Formula; Symmetry; Functional; Result
Br3RhTe6; R-3c, No. 167; r²SCAN+rVV10; "ρ 5.96 g/cc; energy above the convex hull of competing phases -48 meV per atom; cohesion energy 2.88 eV atom⁻¹"
Cl13Re3; P1, No. 1; r²SCAN+rVV10; "ρ 4.36 g/cc; cohesion energy 3.39 eV atom⁻¹"
FNb2S2; I4/mmm, No. 139; GGA-PBE; "ρ 5.76 g/cc; energy above the convex hull of competing phases 181 meV per atom; cohesion energy 5.65 eV atom⁻¹; electronic density of states at the Fermi level N(EF) 0.49 per eV per atom"
BaCa2Sb2; P-3m1, No. 164; r²SCAN+rVV10; "ρ 3.98 g/cc; energy above the convex hull of competing phases -34 meV per atom; cohesion energy 3.73 eV atom⁻¹"
BaNaSb; Pnma, No. 62; r²SCAN+rVV10; "ρ 4.53 g/cc; cohesion energy 3.12 eV atom⁻¹"
Li2PtSi3; P63/mmc, No. 194; r²SCAN; "ρ 5.64 g/cc; energy above the convex hull of competing phases -57 meV per atom; cohesion energy 4.33 eV atom⁻¹; electronic density of states at the Fermi level N(EF) 0.03 per eV per atom"
Ni2Sm2Zn; Immm, No. 71; GGA-PBE; "ρ 8.27 g/cc; energy above the convex hull of competing phases -5 meV per atom; electronic density of states at the Fermi level N(EF) 0.72 per eV per atom"
magnesium chromate(VI); P3121, No. 152; GGA-PBE; "ρ 1.99 g/cc; energy above the convex hull of competing phases 36 meV per atom; cohesion energy 5.14 eV atom⁻¹"
CsRb3Te2; P21/m; r²SCAN; "ρ 3.71 g/cc; energy above the convex hull of competing phases 5 meV per atom; cohesion energy 2.46 eV atom⁻¹"
CuPS4Tl2; C2, No. 5; r²SCAN; "ρ 5.30 g/cc; energy above the convex hull of competing phases 60 meV per atom; cohesion energy 3.32 eV atom⁻¹"
As3TlZn4; Amm2, No. 38; r²SCAN+rVV10; "ρ 6.58 g/cc; energy above the convex hull of competing phases 27 meV per atom; cohesion energy 2.43 eV atom⁻¹"
CoAsP2; Immm; r²SCAN+rVV10; "ρ 5.38 g/cc; energy above the convex hull of competing phases 45 meV per atom; cohesion energy 4.19 eV atom⁻¹; electronic density of states at the Fermi level N(EF) 0.01 per eV per atom"